DFT results

compound	case	functional	remark	result
dried amorphous SiO2 surface exposing strained Si sites (free OH density 1.4 nm⁻²)	reaction SiH3Cl → SiH3* + Cl* (opening one of the surface's Si-O bonds), 1.45 nm² cell	r2SCAN+rVV10	an unconfirmed saddle; one patch of a glass that a learned potential made; the slab has a lower form	Bader charge of the reacting O atom at the transition state -1.68 e; Bader charge of the reacting Cl atom at the transition state -0.76 e
a-Al2O3 (7.2 OH/nm²)	reaction O-H* + Ru(tmm)(CO)3 → O-Ru(CO)3(tmm·H)* (Ru(tmm)(CO)3 = tricarbonyl(trimethylenemethane)ruthenium) at a full inhibitor layer of (dimethylamino)trimethylsilane (bound by SiMe3(NMe2) + H* → SiC3H9* + C2H7N; 2.7 per nm²), 1.11 nm² cell	r2SCAN+rVV10	one patch of a glass that a learned potential made; the slab has a lower form	Bader charge of the reacting O atom at the transition state -1.61 e; Bader charge of the reacting H atom at the transition state 0.29 e; Bader charge of the reacting Ru atom at the transition state 0.95 e; Bader charge of the reacting C atom at the transition state -0.24 e
a-HfO2 (6.7 OH/nm²)	reaction O-[C5H13O2Si]* + Hf(MeCp)2Me(OMe) → O-Hf(MeCp)2(OMe)* + [C5H13O2Si]Me* (Hf(MeCp)2Me(OMe) = methoxo(methyl)bis(methylcyclopentadienyl)hafnium) at a full inhibitor layer of trimethoxy(propyl)silane (bound by Si(nPr)(OMe)3 + H* → SiC5H13O2* + CH4O; 2.5 per nm²), less one molecule per cell,, 1.19 nm² cell	r2SCAN+rVV10	a spectator ligand has slipped on or left its metal; an unconfirmed saddle; one patch of a glass that a learned potential made	Bader charge of the reacting O atom at the transition state -1.50 e; Bader charge of the reacting Si atom at the transition state 3.15 e; Bader charge of the reacting Hf atom at the transition state 2.44 e; Bader charge of the reacting C atom at the transition state -0.51 e